Computed values

Within HSE, a tellurium–gallium defect pair (Te_{As}–Ga_{As}) in ZB GaAs (lowest-energy structure taken separately for each charge) is found to have a (0/-1) charge transition level above the VBM at -1.5% hydrostatic volume change of 0.541 eV, a (0/-1) charge transition level above the VBM at +1.5% hydrostatic volume change of 0.533 eV, a charge transition level ε(0/-1) relative to the VBM at -2% biaxial strain in the (001) plane, most favorable defect orientation of 0.518 eV, a charge transition level ε(0/-1) relative to the VBM at +2% biaxial strain in the (001) plane, most favorable defect orientation of 0.433 eV, a CTL (0/-1) from the valence band edge at -1% strain, [110] uniaxial loading, most favourable orientation of 0.519 eV and a CTL (0/-1) from the valence band edge at +1% strain, [110] uniaxial loading, most favourable orientation of 0.519 eV.

The band of the symmetric Mo-O stretch of OH bonded to three Mo (one mode per cell) at the reacting site after the step H2O → OH* + H* (H2O dissociates at a bond to H) on Mo(110) covered by half a monolayer of O in 3-fold hollow sites with (2×1) periodicity (lateral cell size 1.1 nm²) was studied in rev-vdW-DF2 (remark: such values missed their lab check in r2SCAN+rVV10; the product may have lower forms), where its harm. freq. equals 487 cm^-1.

The band of the C-H stretch of CH3 bonded to Si (the lower in wavenumber of 2 such; one mode per cell) at the reacting site after the step SiMe3(NMe2) → SiMe3* + NMe2* on bare (0001)-oriented β-Si₃N₄ surface (lateral cell size 1.5 nm²) was studied in GGA-PBEsol (remark: such values missed their lab check in r2SCAN+rVV10; the product may have lower forms), where its harm. freq. equals 2932 cm^-1.

A gold dopant on an aluminum site (Au_{Al}) in gallium aluminum phosphide Ga₃AlP₄ [P-43m] (ordered alloy) was studied in r2SCAN with HSE06 band edges (remark: spin-orbit coupling matters here, and is left out; less sure for a partly filled d or f shell), where its donor level (+/0) above E_v equals 0.31 eV, its donor ionization energy (+/0) equals 1.98 eV, its acceptor ionization energy (0/-) equals 0.86 eV, its acceptor level (0/-) below E_c equals 1.42 eV, its double acceptor level (-/2-) above E_v equals 1.23 eV and its double acceptor level (-/2-) below E_c equals 1.06 eV.

An O atom (neighbours In at 2.06 Å (which has 6 O), In at 2.06 Å (5 O), In at 2.17 Å (6 O)) in non-crystalline In-Ga oxide of metal composition In:Ga = 3:1 (defect-free, melt-quenched sample 8, broadened by 1 eV, energy scale aligned to the experimental peak of ZnO) was studied in LAK with a full core hole on r2SCAN geometries (remark: such values missed their lab check; a learned potential made the glass), where its onset energy of the oxygen K-edge NEXAFS spectrum at the 0.25 Mb level equals 531.29 eV, its O K-edge XAS centroid (528–548 eV) equals 538.47 eV, its energy of the 1st of 3 peaks in the oxygen K-edge X-ray absorption spectrum equals 533.4 eV, its O K-edge XAS peak position (peak 2 of 3) equals 539.2 eV and its hν at O K-edge XAS peak 3 of 3 equals 542.0 eV.

the reaction AlH3(N(CH3)3)* → AlH3* + N(CH3)3* on Ru(0001) precovered with 3.1 Me-amd per nm² (1.59 nm² cell, Me-amd: N,N'-dimethylacetamidinate) was studied in RPBE//rev-vdW-DF2 (remark: the barrier may be too high, as the path starts above the reactants' lowest state), where its transition-state level on the energy profile, with the gas-phase reactant as zero equals 1.11 eV.

Within optB86b-vdW, an antiparallel bilayer of WSi2N4 on MoSi2N4 sliding from AbBcBbA BaAcAaB to AbBcBbA CbBaBbC stacking (stacking listed bottom to top, anions in uppercase, layers strained to a common in-plane lattice constant) (remark: not checked against measurements; this method probably binds layers somewhat too strongly) is found to have an interlayer binding energy (in AbBcBbA BaAcAaB stacking) of 29.56 meV/Å², a sliding barrier (out of AbBcBbA BaAcAaB stacking) of 39.03 meV per unit cell, a sliding barrier per area (out of AbBcBbA BaAcAaB stacking) of 5.338 meV/Å² and a sliding barrier (out of AbBcBbA CbBaBbC stacking) of 0.63 meV per unit cell.

Within ωB97M-V/SMD//B3LYP-D4, the first transition state in the aqueous cleavage of the Si-H bond of SiH(GeH3)2-H (a cluster model of SiGe) by water (helped by NH3) (3 further explicit waters, etchant at 1 mol/L, associative path; at this point: Si-O forms and H transfer) is found to have a Wiberg bond index (WBI) for the Si-H bond to the departing group of 0.93, a net atomic charge of the silicon centre from intrinsic atomic orbitals of 0.39 e, an IAO-derived partial atomic charge on the H being displaced of -0.14 e and a Wiberg bond order of the Si–O bond being formed of 0.19.

The band of the C-H stretch of CH3 bonded to Si (2 modes per cell) at the reacting site after the step SiMe3Cl → SiMe3* + Cl* on pristine TiN(100) (lateral cell size 1.2 nm²) was studied in rev-vdW-DF2 (remark: such values missed their lab check in r2SCAN+rVV10; the product may have lower forms), where its intensity-weighted average harmonic wavenumber equals 2956 cm^-1.

Within r2SCAN+rVV10//rev-vdW-DF2, the reaction NiCp(NO)* → Ni(cyclo[CCHCHCHCH])(NO)* + H* on Ni-terminated δ-Ni2Si(100) (axes b < a < c) precovered with 2.9 N(CH3)2 per nm² (simulation cell of 1.05 nm² in the surface plane) (remark: the same calculation in rev-vdW-DF2 missed its lab check on clean surfaces' barriers; the surface itself rearranges) is found to have a transition-state level on the energy profile, with the gas-phase reactant as zero of -1.42 eV and a transition-state destabilisation relative to the clean surface, both energies referenced to the gas (positive = less stable) of 0.80 eV.

Within DD-r2SCAN, a zirconium self-interstitial (Zrᵢ) in monoclinic ZrO₂ [P2₁/c] (N↑ − N↓ equivalent to 0 μB at q = 0 and 1 μB at q = -1, higher-lying local minimum at q = 0) (remark: a lower electronic state was found; the carrier changes its orbital on the way; one vibration describes it poorly; from an extrapolated curve; such barriers missed their lab check, and real ones can be far lower) is found to have a classical barrier to electron trapping by the defect in charge state 0, from configuration-coordinate curves of 0.07 eV and a nonradiative electron capture barrier in the Marcus approximation, charge state 0 before capture of 0.01 eV.

Within r2SCAN+rVV10, the band of the symmetric Si-C stretch of CH3 bonded to Si (mixed with the symmetric Si-O stretch of O bonded to two Si; one mode per cell) at the reacting site before the step O-SiMe3* + Al2Me6 → O-Al2Me5* + SiMe4 (earlier: SiMe3(NMe2) binds at O-H and loses NMe2 as HNMe2) on α-cristobalite SiO2(101) with 4.9 single silanols per nm² (1.6 nm² cell) is found to have an average length of the stretching bonds of 1.860 Å and a longitudinal interatomic force constant (Cartesian IFC) of the bond of 15.3 eV/Å².

Within r²SCAN, ZnO (P63mc) at a doping level of 2.6×10²¹ cm⁻³ (6.25% substitution of Zn by As) (neutral dopants repeated periodically, r2SCAN lattice constants of the undoped host, site symmetry m (C_s), SOC neglected) (remark: the same calculation in HSE06 missed its lab check) is found to have a calculated change in the gap between the host-like VBM and CBM on doping of 0.505 eV.

The reaction Si-OH + CH3OH → Si-OCH3 + H2O of one molecule with one Si-OH bond in OH-containing amorphous SiO₂ (OH/Si molar ratio 1/6, cell composition Si₃₆O₇₅H₆) (at one typical 1.61 Å bond of the attacked SiO4 unit, leaving O attached to 1 H and 1 Si, its other bond at 122° to this one) was studied in r2SCAN+rVV10 (remark: not checked against measurements; the glass is a bond-switching model), where its pre-reaction complex (PRC) formation energy from the free gas molecule and the empty glass host equals -0.19 eV.

An O atom (bonded to 4 In at 2.13 to 2.41 Å) in non-crystalline In-Zn oxide of metal composition In:Zn = 5:1 (pristine, quenched model 4) was studied in HSE06 on r2SCAN geometries (remark: such values missed their lab check; a learned potential made the glass), where its ¹⁷O quadrupole coupling C_Q (eQV_zz/h) equals -3.53 MHz.

The gold interstitial (Auᵢ) in alpha-GeTe was studied in HSE (remark: a lower state may be missing; this method missed its lab check), where its lower limit of the stable charge states equals -1 e.